Computed values

crystal & case & method & remark & charge state with the lowest formation energy at every Fermi level in the Si$_{0.75}$Ge$_{0.25}$ gap [e] \\
\hline
B on Si's site with added H near the interface of SiO2 on Si0.75Ge0.25(001) strained to Si & 3.5 Å into the Si0.75Ge0.25 from interface 1 & r²SCAN & one site in one model; shallow levels aren't counted & 0.00 \\